Computed values

1. alpha-cristobalite SiO2 (101) surface carrying 4.9 × 10¹⁴ single silanols/cm², band of the rock of CH3 bonded to Si (the lower in wavenumber of 2 such; 3 modes per cell) at the reacting site after the step O-H* + SiMe3(NC4H8) → O-SiMe2(NC4H8)* + CH4, in-plane cell area of 1.6 nm²: DFT-PBEsol (remark: not checked against measurements; the product may have lower forms; less sure, as it couples to atoms that were held) infrared intensity (per cell, field normal to the surface) 7.5 km/mol